[PET-OMat-S (machine-learned potential)] FeCo₂Pt [#12]: formation energy = 0.05 eV per atom